Calculated properties

According to DFT (r2SCAN), the Sn-S pair (Sn_Ga–S_N) in hexagonal GaN has a ΔE relative to the closest pair (lowest found, q = +2, d = 3.23 Å) of -0.58 eV, a ΔE relative to the closest pair (lowest found, q = +2, d = 3.73 Å) of -0.56 eV, a ΔE relative to the closest pair (lowest found, q = +2, d = 3.74 Å) of -0.55 eV and a ΔE relative to the closest pair (lowest found, q = +2, d = 4.54 Å) of -0.52 eV.
According to hybrid DFT (HSE06), the vacancy-W pair (V_Zr–W_Hf) in HfZrO4 in Pc, monoclinic (ordered arrangement of the alloy atoms) (remark: some electrons of W_Hf–v_Zr(-8) may be the host's own; W_Hf–v_Zr(-8) may not be converged; the host may rearrange around W_Hf–v_Zr(-8); some electrons of W_Hf(-4) may be the host's own; v_Zr can rearrange into a lower defect; a level of W_Hf–v_Zr may be missing) has a binding energy E_b for W_Hf^{-4} + V_Zr^{-4} ⇌ (W_Hf-V_Zr)^{-8} (energy cost of separating the pair) of -1.40 eV.
At the hybrid DFT (HSE06) level, a S self-interstitial in Rb3Pr3P4S16 in P-1, triclinic (remark: 4f levels left out) shows a (+2/+1) charge transition level above the VBM of 0.45 eV, a (+2/+1) charge transition level below the CBM of 2.82 eV, a (+1/0) charge transition level above the VBM of 0.47 eV, a (+1/0) charge transition level below the CBM of 2.80 eV, a (0/-2) charge transition level above the VBM of 2.90 eV and a (0/-2) charge transition level below the CBM of 0.37 eV.
According to DFT (r2SCAN), the (001) surface of Bi3IrO7 in Cmcm (ending in 2 O over BiIr) has an electron work function of 5.0 eV.
At the hybrid DFT (HSE06) level, C on Al's site next to Zn on Al's site in alpha-Al2O3 in R-3c shows a (+3/+2) charge transition level above the VBM of 0.21 eV, a (+3/+2) charge transition level below the CBM of 7.90 eV, a (+2/+1) charge transition level above the VBM of 0.55 eV, a (+2/+1) charge transition level below the CBM of 7.55 eV, a (+1/0) charge transition level above the VBM of 1.08 eV and a (+1/0) charge transition level below the CBM of 7.02 eV.
According to hybrid DFT (HSE06), an O monovacancy in Ca2TiO4 in Pnma, orthorhombic (direct coordinates 0.05 0.25 0.72, Wyckoff symbol 4c) (remark: further charges may be stable) has a (+2/+1) charge transition level above the VBM of 2.96 eV, a (+2/+1) charge transition level below the CBM of 2.87 eV, a (+1/0) charge transition level above the VBM of 3.69 eV and a (+1/0) charge transition level below the CBM of 2.14 eV.
At the DFT (r2SCAN) level, SrV6O11(10-10) surface in P63/mmc, hexagonal (top layer VO4 (out of SrVO4), then 4 V) shows an electron work function of 3.8 eV.
According to DFT (r2SCAN), TiIrSi(1 0 0) surface in Pnma, orthorhombic (top layer Ti, then Ir) has an electron work function of 3.1 eV.